Computed values

Formula, Space group, Method, Result
monoclinic O6S2SrZn, P2_1/c, r2SCAN, volumetric mass density 3.32 g cm⁻³; decomposition energy (negative if stable) 161 meV atom⁻¹; E_coh per atom 4.48 eV atom⁻¹
orthorhombic Ca3Fe2O7, Cmc2_1, r2SCAN, volumetric mass density 4.22 g cm⁻³; decomposition energy (negative if stable) 2 meV atom⁻¹; E_coh per atom 5.39 eV atom⁻¹; N(EF) 0.16 per eV per atom
B2 IrLu, Pm-3m, r2SCAN, volumetric mass density 16.43 g cm⁻³; decomposition energy (negative if stable) -99 meV atom⁻¹; E_coh per atom 6.74 eV atom⁻¹; N(EF) 0.31 per eV per atom
CuPt-type AgPd, -, r2SCAN+rVV10, volumetric mass density 11.35 g cm⁻³; decomposition energy (negative if stable) -9 meV atom⁻¹; E_coh per atom 3.88 eV atom⁻¹; N(EF) 0.48 per eV per atom